Simulation summary

1. IrSi in Pnma, I migration by the interstitial mechanism, at rest I takes a site of Si and pushes that atom out: r²SCAN+rVV10 on rescaled r²SCAN geometries (remark: not checked against measurements; the lowest interstitial has a host atom off its site, which may take a high barrier to reach; the small cell strains the interstitial, raising its energy; the small cell strains the saddle, raising its energy; a lower path may have been missed; reaching this path from the most stable site may cost more) migration barrier for diffusion in three dimensions (without zero-point energy) 3.25 eV, migration barrier for diffusion in three dimensions (with zero-point energy from r2SCAN) 3.24 eV
2. cubic GaAs, Ga–H complex (Ga_As–H_i), net spin 1 μB at charge 0 and 0 μB at charge -1: HISS (remark: such values missed their lab check) vertical emission energy if radiative (electron capture at charge 0) 0.82 eV, vertical photoionization energy (electron release from charge -1) 1.39 eV, vertical emission energy if radiative (hole capture at charge -1) 0.33 eV, vertical photoionization energy (hole release from charge 0) 0.90 eV
3. a 3-atom Al cluster on monolayer MoTe2, unreacted with the surface: PBEsol (remark: the same calculation in r2SCAN+rVV10 missed its lab check; the heaped form may be barely stable, or a saddle) energy of the heaped or upright form less the flat-lying form 0.28 eV
4. a-In-Ga-O (cation ratio In:Ga = 3:1), In atom (bonded to 5 O; 2.03 Å from the defect) at an O vacancy (charge +2; the missing O was bonded to 3 In and 1 Ga; nearest metals In at 2.0 Å, In at 2.0 Å, Ga at 2.2 Å, In at 2.6 Å and Ga at 3.7 Å): HSE06 on r²SCAN geometries (remark: such values missed their lab check, which had only other elements; a learned potential made the glass) quadrupole coupling C_Q of ¹¹⁵In -184 MHz
5. the aqueous cleavage of the Ti-O bond of TiF3-OSi(OH)3 (a cluster model of a silicate of Ti) by HF2⁻, 3 further explicit waters, etchant at 1 mol/L, a path on which the metal first binds the new group: ωB97M-V/SMD//B3LYP-D4 (remark: this method missed its lab check; includes the metal's uptake of water; the metal may hold too few waters; forms with a further bridge, which can be much lower, were left out) Gibbs energy of the reactant complex relative to the separated reactants (25 °C) -57.9 kJ/mol, Gibbs energy of the first transition state relative to the separated reactants (Ti-F forms and H transfer, 25 °C) -22.0 kJ/mol, Gibbs energy of the first intermediate relative to the separated reactants (with the bond whole and a new group other than water on the metal, 25 °C) -75.8 kJ/mol, Gibbs energy of the second transition state relative to the separated reactants (Ti-F forms, 25 °C) -43.0 kJ/mol, Gibbs energy of the second intermediate relative to the separated reactants (with the bond whole and a new group other than water on the metal, 25 °C) -70.6 kJ/mol, Gibbs energy of the third intermediate relative to the separated reactants (with the bond whole and a new group other than water on the metal, 25 °C) -91.2 kJ/mol
6. 5-atom Zn nanocluster on ML h-BN, unreacted with the surface: PBEsol (remark: the same calculation in r2SCAN+rVV10 missed its lab check; a larger cell may hold a lower, longer shape) energy of the heaped or upright form less the flat-lying form -0.55 eV
7. amorphous phase of InGaZnO4 (270 K/ps quench), Ga atom (bonded to 4 O; 3.14 Å from the defect) at an O vacancy with one H 2.3 Å away (charge -1; as H on metal; the missing O was bonded to 2 In and 2 Zn; the metals nearest to the vacant site are Zn at 1.6 Å, In at 1.8 Å, Zn at 1.9 Å, In at 2.3 Å and Ga at 3.4 Å): HSE06 on r²SCAN geometries (remark: such values missed their lab check; a learned potential made the glass; it may ionize in a larger cell; metals trap two of the electrons, and in HSE06 such forms are almost never as stable as charge +1) quadrupole coupling C_Q of ⁷¹Ga 21.0 MHz
8. reaction Hf(N(CH3)2)3(Cp)* → Hf(N(CH3)2)3* + (Cp)* on Si-terminated HfSi(210) (axes b < c < a): rev-vdW-DF2 (remark: DFT didn't follow the whole path) Hf-C distance in the transition state (breaking bond) 2.45 Å, magnitude of the transition state's imaginary frequency (rigid slab) 38 cm-1, net Bader charge on the adsorbate in the transition state -0.16 e, zero-point correction to the forward barrier -0.02 eV